Simulation summary

Crystal; Space group; Method; Result
Li3Cu2F7; Cmc2_1, no. 36; r2SCAN shifted to the HSE06 gap; "static index of refraction (electronic only) 1.50; optical dielectric constant 2.25; optical constant n at 589 nm 1.52; birefringence in the long-wavelength limit 0.050; birefringence value (Δn) at λ = 589 nm 0.061; νd 35"
CuFeRhS4; P4122; DFT (r2SCAN); "mean Cu Bader volume 13.6 Å3; mean Fe Bader volume 9.1 Å3; mean Rh Bader volume 13.7 Å3; mean S Bader volume 19.5 Å3"
La2Pt3SnSi4; P-4m2, no. 115; DFT (r2SCAN); calculated density 9.49 g/cm^3
GaNb4Se8; F-43m; DFT (r2SCAN); "log-log slope of magnetic moment versus volume 9.29; bulk modulus 73.1 GPa"
Cs2AuBr7; I4/mmm, no. 139; r2SCAN+rVV10; enthalpy of formation -0.98 eV per atom
BaBeAsH; P4/nmm, no. 129; r2SCAN shifted to the HSE06 gap; "static index of refraction (electronic only) 2.70; optical dielectric constant 7.32; optical constant n at 589 nm 3.06; birefringence in the long-wavelength limit 0.127; birefringence value (Δn) at λ = 589 nm 0.158; direct optical absorption onset E_onset at 1 μm⁻¹ 1.87 eV"
Ti6Nb5Pt; Immm, no. 71; DFT (r2SCAN); enthalpy of formation -0.14 eV per atom
Cs3Nb2OCl10; I4/mmm, no. 139; r2SCAN+rVV10; "first-neighbor distance r(Nb–O) 1.88 Å; first-neighbor distance r(Nb–Cl) 2.40 Å; first-neighbor distance r(Cs–Cl) 3.45 Å"
LaMgAg4; F-43m, no. 216; DFT (r2SCAN); "imaginary part of the dielectric constant due to interband transitions at 3 eV 7.5; imaginary part of the dielectric constant due to interband transitions at 5 eV 4.0"
TlV4O10; P-1, no. 2; r2SCAN+U; "stiffness coefficient c24 -0.1 GPa; stiffness coefficient c25 0.1 GPa; stiffness coefficient c26 -13.2 GPa; stiffness coefficient c34 0.1 GPa; stiffness coefficient c35 0.2 GPa; stiffness coefficient c36 -1.8 GPa"
LaYSb2O8; I-4, no. 82; r2SCAN shifted to the HSE06 gap; "static index of refraction (electronic only) 1.95; optical dielectric constant 3.82; optical constant n at 589 nm 1.99; birefringence in the long-wavelength limit 0.030; birefringence value (Δn) at λ = 589 nm 0.031; νd 36"
CaAl2Te4; Cccm, no. 66; r2SCAN+rVV10; "stiffness coefficient c44 5.7 GPa; stiffness coefficient c55 20.3 GPa; stiffness coefficient c66 22.3 GPa"